DFT results

We ran r2SCAN+rVV10 on Bi2GaRb3 in Ibam, no. 72 and found that its electron mass (along a) is 0.079 m_e, its electron mass (along c) is 0.091 m_e and its electron mass (along b) is 0.096 m_e.

When Ca3SrSe4 in Cmmm, no. 65 is calculated with r2SCAN+rVV10, the electron mass (along b) is 0.40 m_e, the electron mass (along a) is 0.42 m_e and the electron mass (along c) is 0.42 m_e.

When V2Mg2CuO8 in P21/c, no. 14 is calculated with DFT-r2SCAN, the electron mass (along b) is 2.2 m_e, the electron mass (at 19° from [101]) is 3.8 m_e and the electron mass (at 22° from [10−1]) is 26 m_e.

When USr2Se4 in Pbam, no. 55 is calculated with r2SCAN+rVV10, the electron mass (along c) is 2.4 m_e, the electron mass (along a) is 4.7 m_e and the electron mass (along b) is 25 m_e.

We ran DFT-r2SCAN on La2MgRuO6 in R-3 and found that its electron mass (in the ab plane) is 4.6 m_e and its electron mass (along c) is 2.8 m_e.

When Sc2CuAgO4 in P-6m2, no. 187 is calculated with DFT-r2SCAN, the electron mass (in the ab plane) is 2.1 m_e and the electron mass (along c) is 0.51 m_e.

When Ni3OF5 in P1, no. 1 is calculated with r2SCAN+U, the electron mass (along [1−10]) is 19 m_e.

We ran DFT-r2SCAN on HoSmO2Se in P21/m, no. 11 and found that its electron mass (at 9° from [10−1]) is 0.52 m_e, its electron mass (along b) is 0.76 m_e and its electron mass (at 18° from [101]) is 0.95 m_e.